Computed values

[B2GP-PLYP-D3(BJ)//ωB97X-D3(BJ)] gaseous Co(O2CH)2, name: bis(formato)cobalt: Eel(doublet) − Eel(quartet) = 0.75 eV
[r2SCAN ΔSCF on r2SCAN+rVV10 geometries] bare W(110), C atom (in C5H15N2Si; bonded to 3 H and N; one of 4 alike) of reacted SiMe2(NMe2)2 (split into C5H15N2Si (on W) and CH3 (on W)), coverage 0.88 per nm² (remark: not checked against measurements; other products may be lower): initial-state part of the C 1s shift (relative to C bonded to 3 H and N in gaseous SiMe2(NMe2)2, after adding the adsorbate-free surface's work function) = 1.49 eV
[HSE06 on r2SCAN geometries] amorphous InGaZnO₄ quenched at 270 K/ps, Ga atom (with a share of the trapped electrons; neighbours O at 1.84, 1.97 and 1.98 Å; nearest metal In at 2.93 Å; 1.61 Å from the defect) at an O vacancy (charge 0; the missing O was bonded to 1 In, 1 Ga and 1 Zn; nearest metals Ga at 1.6 Å, In at 2.4 Å, Zn at 2.5 Å, Zn at 2.8 Å and In at 3.0 Å) (remark: such values missed their lab check; a learned potential made the glass; it may ionize in a larger cell): gallium-71 quadrupolar coupling C_Q = -19.0 MHz, ηQ = 0.46
[r2SCAN+rVV10] silicon (100)-(2×1) surface with one OH group and one hydrogen atom per dimer and the groups lined up on one side of the row, band of the twist of CH2 bonded to C and N (the higher in wavenumber of 2 such; 2 modes per cell) at the reacting site after the step O-H* + Hf(NEtMe)4 → O-Hf(NEtMe)3* + HNEtMe, 1.2 nm² per periodic cell (remark: not checked against measurements; this method's intensities are noisy on Si and Ge, and weak ones by twofold or more; the product may have lower forms): IIR per cell (E ⊥ surface) = 7.6 km/mol
[PBEsol + defect scattering theory] Mo5Si3 (I4/mcm), off-center N on Si's site, the 8h Si site (remark: not checked against measurements): isotropic average of the dilute-limit defect resistivity per at.% = 41.4 μΩ cm per at.%
[transition-state theory on rev-vdW-DF2//r2SCAN+rVV10] geminal-silanol-terminated α-quartz SiO₂(0001) (9.7 OH nm⁻²), etch step (*O)2SiF2 + H2O(g) + H2O(g) → (*O)SiF2(OH) + *OH + H2O(g) (H2O breaking the Si-O back bond, with a second H2O as the proton's relay), A_cell = 1.44 nm² (remark: r2SCAN+rVV10 missed its lab check on barriers): log10 of the elementary-step rate constant in s⁻¹ from the adsorbed state at T = 25 °C = -11.8, log10 of the elementary-step rate constant in s⁻¹ from the adsorbed state at T = 250 °C = -2.6, log10 of the elementary-step rate constant in s⁻¹ from the adsorbed state at T = 600 °C = 2.1
[rev-vdW-DF2] *SiFI₂ → *SiI₂ + *F on Mo₃Si(110) (Si-terminated): F–Si distance in the transition state, breaking bond = 2.28 angstrom, ν‡ (magnitude of the imaginary frequency, fixed slab) = 134 cm-1, net charge on the adsorbate at the saddle point (Bader partitioning) = -0.78 e, ZPE correction to the forward barrier = -0.02 eV
[rev-vdW-DF2] O2 adsorbed on N/Ti-terminated TiN(100): adsorption-induced change in zero-point energy = 0.06 eV, net QTAIM charge on the adsorbate = -1.05 e, adsorption-induced work function change at a coverage of one adsorbate per 1.07 nm² = 0.83 eV, highest unscaled harmonic adsorbate frequency ω_max = 845 cm-1
[r2SCAN+rVV10] amorphous HfO₂ surface at a coverage of 6.7 OH per nm², surface O atom (bonded to Hf, and to Ta of the adsorbate; accepting an H bond from O; 0.1 Å below the adsorbate-free surface's top heavy atom) beside intact adsorbed TaCl5, adsorption density 0.84 nm⁻² (remark: one small patch, and a learned potential made the glass; a bond of the surface opens): O–Hf bond length = 2.09 angstrom, O–Ta bond length to the adsorbate = 1.89 angstrom, H···A hydrogen-bond length (accepted from O) = 1.45 angstrom
[r2SCAN with HSE06 band edges] monoclinic ZrO₂ (#14), Si-for-O substitution (SiO), Wyckoff position 4e, coordinated by 3 Zr and 1 O at an average distance of 2.21 Å (remark: the host's gap may be too narrow; the carriers probably lie mostly on the host's atoms): (0/-2) CTL above the VBM = 4.51 eV, (0/-2) CTL below the CBM = 0.70 eV
[DFT-HSE06] oxygen vacancy in amorphous Ga–Zn–O (Ga:Zn = 1:5), number of atoms: 150, sample index: 6 (remark: a learned potential made the glass; not checked against measurements; corrected for the glass's own relaxation): Em (long-range, from the deepest site), q = +2 = 1.30 eV
[DFT-r2SCAN] MoSi2 (I4/mmm), C11b structure, under a constant hydrostatic tension of 2 GPa, in tension along [001], other stresses relaxed, stress and strain counted from the hydrostatic state: ε_trans along [100] at ε_axial = +1% = -0.2 %, ε_trans along [100] at ε_axial = +2.5% = -0.4 %, ε_trans along [100] at ε_axial = +5% = -0.8 %, ε_trans along [100] at ε_axial = +7.5% = -1.1 %
[RPBE//rev-vdW-DF2] the reaction cyclo[CH2CH2CH2CH2CH]* → cyclo[CH2CH2CH2CHCH]* + H* on Si-terminated C49-TiSi2(021) (axes a < c < b) (remark: not checked against measurements): ΔE_rxn (species adsorbed separately) = 0.28 eV
[r2SCAN+rVV10//rev-vdW-DF2] reaction 1/2 [RhCl(PF3)2]2(g) + 1/2 H2(g) → Rh(s) + 2 PF3(g) + HCl(g) (remark: this method missed its lab check, putting depositions too far uphill): electronic energy change of the reaction, ΔE = 1.63 eV, Gibbs reaction energy at 200 °C, all gases at 1 bar each = -0.05 eV, Gibbs reaction energy at 300 °C, all gases at 1 bar each = -0.37 eV, Gibbs reaction energy at 400 °C, all gases at 1 bar each = -0.68 eV
[DFT (LDA)] perovskite BaZrO3, (110) film at 0% biaxial strain, space group C2/m, pseudocubic axes a ≤ b, single domain at 0 K and fixed strain (remark: not checked against measurements; its symmetry isn't settled): relative permittivity normal to the film between −1 and +1 MV/cm = 49.3, out-of-plane induced polarization at 1 MV/cm = 4.28 μC cm⁻², ESD (1 MV/cm, field normal to film) = 2.12 J/cm³
[HSE06 on r2SCAN geometries] indium zinc oxide (amorphous, 1 In per 3 Zn), O atom (bonded to 2 In and 2 Zn; 3.27 Å from the defect) at interstitial H (charge -1; as H on metal; nearest metals Zn at 1.7 Å, Zn at 1.7 Å, Zn at 2.9 Å, In at 2.9 Å and Zn at 3.1 Å) (remark: such values missed their lab check; a learned potential made the glass; usually not the lowest form at this charge): ¹⁷O quadrupolar coupling constant C_Q = 3.23 MHz